With r2SCAN meta-GGA, we obtain for an In atom (bonded to 4 O and 1 H; to 5 O without the defect; 1.78 Å from the defect) at interstitial H (charge -1; as H on metal; nearest metals Zn at 1.7 Å, In at 1.8 Å, Ga at 2.5 Å, Zn at 3.3 Å and Zn at 3.3 Å) in melt-quenched amorphous InGaZnO4 (quench rate 270 K/ps) (remark: not checked against measurements; a learned potential made the glass; usually not the lowest form at this charge; without the cell's charged background, about 0.2 eV higher per unit of positive charge; with the core hole its sign may differ) an initial-state ΔBE(In 1s) vs. the In mean in the defect-free film of 0.09 eV and a defect-induced initial-state shift in the In 1s binding energy of the same atom of 0.11 eV.

With HSE06 on r2SCAN geometries, we obtain for an O atom (bonded to 1 In and 3 Zn at 1.96 to 2.34 Å) in amorphous In-Zn-O with In:Zn = 1:3 (pristine, quenched model 4) (remark: such values missed their lab check; a learned potential made the glass) a ¹⁷O QCC (C_Q) of 3.23 MHz.